First-principles data

We ran HSE06 on r2SCAN geometries on P63mc ZnO containing 2.6×10²¹ cm⁻³ of Sc_Zn substitutional defects (6.25% of Zn sites) (periodic array of neutral dopants, at the undoped r2SCAN lattice, no spin-orbit coupling) (remark: this method missed its lab check) and found that its calculated change in the band gap (undoped host with as many electrons in jellium) is -0.273 eV, its rise of the absorption edge (undoped host with as many electrons in jellium) is 1.819 eV, its optical effective mass (undoped host with as many electrons in jellium) is 0.531 m_e and its unscreened plasma energy (undoped host with as many electrons in jellium) is 2.62 eV.
When InAs (F-43m) at a substitutional Mg doping level of 2.8×10²⁰ cm⁻³ (In-site dopant fraction x = 1.56%) (periodic array of neutral dopants, at the undoped r2SCAN+rVV10 lattice, no spin-orbit coupling) is calculated with TASK on r2SCAN geometries (remark: the same calculation in HSE06 missed its lab check), the calculated change in the band gap (undoped host with as many holes in jellium) is 0.006 eV, the rise of the absorption edge (undoped host with as many holes in jellium) is 0.251 eV, the optical effective mass (undoped host with as many holes in jellium) is 0.452 m_e and the unscreened plasma energy (undoped host with as many holes in jellium) is 0.920 eV.
When InP (F-43m) at a substitutional Ge doping level of 6.1×10²⁰ cm⁻³ (P-site dopant fraction x = 3.12%) (periodic array of neutral dopants, at the undoped r2SCAN+rVV10 lattice, no spin-orbit coupling) is calculated with HSE06 on r2SCAN geometries (remark: this method missed its lab check), the calculated change in the band gap (undoped host with as many holes in jellium) is -0.007 eV, the rise of the absorption edge (undoped host with as many holes in jellium) is 0.332 eV, the optical effective mass (undoped host with as many holes in jellium) is 0.495 m_e and the unscreened plasma energy (undoped host with as many holes in jellium) is 1.31 eV.
We ran r2SCAN meta-GGA on Si3Ge (P-4m2) with Ga on 2.08% of the Si sites (7.5×10²⁰ cm⁻³) (ordered alloy, periodic array of neutral dopants, site beside 2 Si and 2 Ge, at the undoped r2SCAN lattice, site symmetry mm2, no spin-orbit coupling) (remark: the same calculation in HSE06 missed its lab check; another form is close in energy, and other methods may prefer it) and found that its calculated change in the band gap (undoped host with as many holes in jellium) is 0.016 eV, its optical effective mass (undoped host with as many holes in jellium) is 0.345 m_e and its unscreened plasma energy (undoped host with as many holes in jellium) is 1.74 eV.
We ran HSE06 on r2SCAN geometries on Si:Bi (Fd-3m, [Bi] = 9.2×10²⁰ cm⁻³, 1.85% of Si sites) (periodic array of neutral dopants, at the undoped r2SCAN lattice, no spin-orbit coupling) (remark: this method missed its lab check) and found that its calculated change in the band gap (undoped host with as many electrons in jellium) is -0.031 eV, its optical effective mass (undoped host with as many electrons in jellium) is 0.352 m_e and its unscreened plasma energy (undoped host with as many electrons in jellium) is 1.90 eV.
When Ge (Fd-3m) with Bi on 1.56% of the Ge sites (6.8×10²⁰ cm⁻³) (periodic array of neutral dopants, at the undoped r2SCAN lattice, no spin-orbit coupling, conduction band edge taken at L) is calculated with LAK on r2SCAN geometries (remark: the same calculation in HSE06 missed its lab check), the calculated change in the band gap (undoped host with as many electrons in jellium) is -0.007 eV.
When ZnO:Zr (P6_3mc, N_Zr = 5.9×10²⁰ cm⁻³, substitutional on 1.39% of the Zn sublattice) (periodic array of neutral dopants, at the undoped r2SCAN lattice, no spin-orbit coupling) is calculated with TASK on r2SCAN geometries (remark: the same calculation in HSE06 missed its lab check), the calculated change in the band gap (undoped host with as many electrons in jellium) is -0.061 eV, the rise of the absorption edge (undoped host with as many electrons in jellium) is 1.230 eV, the optical effective mass (undoped host with as many electrons in jellium) is 0.458 m_e and the unscreened plasma energy (undoped host with as many electrons in jellium) is 1.88 eV.
When Ge:Sb (Fd-3m, [Sb] = 2.0×10²⁰ cm⁻³, 0.463% of Ge sites) (periodic array of neutral dopants, at the undoped r2SCAN lattice, no spin-orbit coupling, conduction band edge taken at L) is calculated with TASK on r2SCAN geometries (remark: the same calculation in HSE06 missed its lab check; the band edge that is followed isn't the host's outermost in this method), the calculated change in the band gap (undoped host with as many electrons in jellium) is -0.004 eV.
When GaN:S (P6_3mc, N_S = 9.2×10²⁰ cm⁻³, substitutional on 2.08% of the N sublattice) (periodic array of neutral dopants, at the undoped r2SCAN lattice, no spin-orbit coupling) is calculated with TASK on r2SCAN geometries (remark: the same calculation in HSE06 missed its lab check), the calculated change in the band gap (undoped host with as many electrons in jellium) is -0.034 eV, the rise of the absorption edge (undoped host with as many electrons in jellium) is 1.285 eV, the optical effective mass (undoped host with as many electrons in jellium) is 0.405 m_e and the unscreened plasma energy (undoped host with as many electrons in jellium) is 1.76 eV.
When 2H-MoSe₂ (P63/mmc) with 6.25% of the Se atoms replaced by As (2.0×10²¹ cm⁻³) (bulk layered crystal, periodic array of neutral dopants, at the undoped r2SCAN+rVV10 lattice, no spin-orbit coupling) is calculated with HSE06 on r2SCAN+rVV10 geometries (remark: this method missed its lab check), the calculated change in the band gap (undoped host with as many holes in jellium) is -0.051 eV.
When B-doped ZnO (P63mc, 2.78% of Zn sites substituted, 1.2×10²¹ cm⁻³) (regularly spaced neutral dopants, constrained to the pristine r2SCAN cell, no SO coupling) is calculated with HSE06 on r2SCAN geometries (remark: this method missed its lab check), the calculated change in the band gap (undoped host with as many electrons in jellium) is -0.136 eV, the rise of the absorption edge (undoped host with as many electrons in jellium) is 1.223 eV, the optical effective mass (undoped host with as many electrons in jellium) is 0.437 m_e and the unscreened plasma energy (undoped host with as many electrons in jellium) is 1.93 eV.
We ran r2SCAN meta-GGA on GaN:S (P6_3mc, N_S = 6.1×10²⁰ cm⁻³, substitutional on 1.39% of the N sublattice) (periodic array of neutral dopants, at the undoped r2SCAN lattice, no spin-orbit coupling) (remark: the same calculation in HSE06 missed its lab check) and found that its calculated change in the band gap (undoped host with as many electrons in jellium) is -0.012 eV, its rise of the absorption edge (undoped host with as many electrons in jellium) is 1.079 eV, its optical effective mass (undoped host with as many electrons in jellium) is 0.370 m_e and its unscreened plasma energy (undoped host with as many electrons in jellium) is 1.51 eV.
We ran LAK on r2SCAN geometries on Si3Ge (P-4m2) with Ga on 12.5% of the Ge sites (1.5×10²¹ cm⁻³) (ordered alloy, periodic array of neutral dopants, at the undoped r2SCAN lattice, no spin-orbit coupling) (remark: the same calculation in HSE06 missed its lab check) and found that its calculated change in the band gap (undoped host with as many holes in jellium) is 0.030 eV, its optical effective mass (undoped host with as many holes in jellium) is 0.391 m_e and its unscreened plasma energy (undoped host with as many holes in jellium) is 2.31 eV.
When Se-doped InP (F-43m, 6.25% of P sites substituted, 1.2×10²¹ cm⁻³) (periodic array of neutral dopants, at the undoped r2SCAN+rVV10 lattice, no spin-orbit coupling) is calculated with LAK on r2SCAN geometries (remark: the same calculation in HSE06 missed its lab check), the calculated change in the band gap (undoped host with as many electrons in jellium) is -0.007 eV.
We ran TASK on r2SCAN+rVV10 geometries on 2H-WS2 (P63/mmc) with As on 2.08% of the S sites (7.7×10²⁰ cm⁻³) (bulk layered crystal, periodic array of neutral dopants, at the undoped r2SCAN+rVV10 lattice, no spin-orbit coupling) (remark: the same calculation in HSE06 missed its lab check) and found that its calculated change in the band gap (undoped host with as many holes in jellium) is 0.005 eV, its optical effective mass (undoped host with as many holes in jellium) is 0.761 m_e and its unscreened plasma energy (undoped host with as many holes in jellium) is 1.18 eV.
When Ge:P (Fd-3m, [P] = 6.8×10²⁰ cm⁻³, 1.56% of Ge sites) (periodic array of neutral dopants, at the undoped r2SCAN lattice, no spin-orbit coupling, conduction band edge taken at L) is calculated with HSE06 on r2SCAN geometries (remark: this method missed its lab check; the band edge that is followed isn't the host's outermost in this method), the calculated change in the band gap (undoped host with as many electrons in jellium) is -0.028 eV.
We ran LAK on r2SCAN+rVV10 geometries on 2H-WS₂ (space group P63/mmc) with Nb replacing 3.12% of the W atoms (5.7×10²⁰ cm⁻³) (bulk layered crystal, periodic array of neutral dopants, at the undoped r2SCAN+rVV10 lattice, no spin-orbit coupling) (remark: the same calculation in HSE06 missed its lab check) and found that its calculated change in the band gap (undoped host with as many holes in jellium) is 0.003 eV, its optical effective mass (undoped host with as many holes in jellium) is 0.744 m_e and its unscreened plasma energy (undoped host with as many holes in jellium) is 1.03 eV.
We ran HSE06 on r2SCAN geometries on Ta-substituted InGaZnO₄ (R3m, 11.1% of the Ga sublattice, 1.4×10²¹ cm⁻³) (crystal with Ga and Zn in separate layers, periodic array of neutral dopants, at the undoped r2SCAN lattice, no spin-orbit coupling) (remark: this method missed its lab check) and found that its calculated change in the band gap (undoped host with as many electrons in jellium) is -0.200 eV, its rise of the absorption edge (undoped host with as many electrons in jellium) is 1.808 eV, its optical effective mass (undoped host with as many electrons in jellium) is 0.593 m_e and its unscreened plasma energy (undoped host with as many electrons in jellium) is 2.52 eV.
When heavily Bi-doped 4H-SiC (P6_3mc) with 2.08% substitution on the C sublattice (1.0×10²¹ cm⁻³) (periodic array of neutral dopants, site beside 4 Si (hexagonal), at the undoped r2SCAN lattice, site symmetry 3m, no spin-orbit coupling) is calculated with r2SCAN meta-GGA (remark: the same calculation in HSE06 missed its lab check; another form is close in energy, and other methods may prefer it), the calculated change in the band gap (undoped host with as many electrons in jellium) is -0.009 eV, the optical effective mass (undoped host with as many electrons in jellium) is 0.429 m_e and the unscreened plasma energy (undoped host with as many electrons in jellium) is 1.80 eV.
When 2H-WSe2 (P63/mmc) with P on 1.56% of the Se sites (5.0×10²⁰ cm⁻³) (bulk layered crystal, periodic array of neutral dopants, at the undoped r2SCAN+rVV10 lattice, no spin-orbit coupling) is calculated with TASK on r2SCAN+rVV10 geometries (remark: the same calculation in HSE06 missed its lab check), the calculated change in the band gap (undoped host with as many holes in jellium) is 0.003 eV.
We ran LAK on r2SCAN geometries on As-substituted 3C-SiC (F-43m) at a doping level of 1.8×10²¹ atoms/cm³ (3.7% of C lattice positions) (periodic array of neutral dopants, at the undoped r2SCAN lattice, no spin-orbit coupling) (remark: the same calculation in HSE06 missed its lab check) and found that its calculated change in the band gap (undoped host with as many electrons in jellium) is -0.060 eV, its optical effective mass (undoped host with as many electrons in jellium) is 0.385 m_e and its unscreened plasma energy (undoped host with as many electrons in jellium) is 2.53 eV.
When GaAs (F-43m) at a substitutional Be doping level of 8.1×10²⁰ cm⁻³ (Ga-site dopant fraction x = 3.7%) (periodic array of neutral dopants, at the undoped r2SCAN lattice, no spin-orbit coupling) is calculated with r2SCAN meta-GGA (remark: the same calculation in HSE06 missed its lab check), the calculated change in the band gap (undoped host with as many holes in jellium) is 0.007 eV, the rise of the absorption edge (undoped host with as many holes in jellium) is 0.477 eV, the optical effective mass (undoped host with as many holes in jellium) is 0.415 m_e and the unscreened plasma energy (undoped host with as many holes in jellium) is 1.64 eV.
We ran r2SCAN meta-GGA on Ga-doped SiGe (F-43m, 6.25% of Ge sites substituted, 1.5×10²¹ cm⁻³) (ordered alloy, periodic array of neutral dopants, at the undoped r2SCAN lattice, no spin-orbit coupling) (remark: the same calculation in HSE06 missed its lab check) and found that its calculated change in the band gap (undoped host with as many holes in jellium) is 0.032 eV, its optical effective mass (undoped host with as many holes in jellium) is 0.349 m_e and its unscreened plasma energy (undoped host with as many holes in jellium) is 2.41 eV.
When InAs (F-43m) with Sn on 3.12% of the In sites (5.6×10²⁰ cm⁻³) (periodic array of neutral dopants, at the undoped r2SCAN+rVV10 lattice, no spin-orbit coupling) is calculated with r2SCAN meta-GGA (remark: the same calculation in HSE06 missed its lab check), the calculated change in the band gap (undoped host with as many electrons in jellium) is -0.008 eV.